Simulation summary

[RPBE//rev-vdW-DF2] the reaction Ru(C2H5)Cp(CO)2* + O* → Ru(CH3CH)Cp(CO)2* + OH* on Ru(10-11): activation barrier from reactants adsorbed at infinite separation = 1.59 eV
[RPBE//rev-vdW-DF2] surface step H₂O* + F* → HF* + OH* on the (211) face of rhodium (remark: the saddle is mainly another motion than the bond's breaking): activation barrier from reactants adsorbed at infinite separation = 0.24 eV
[r2SCAN+rVV10//rev-vdW-DF2] the reaction MoO2I2* + B* → MoO2I* + BI* on Mo(110) (remark: the same calculation in rev-vdW-DF2 missed its lab check): activation barrier from reactants adsorbed at infinite separation = 1.16 eV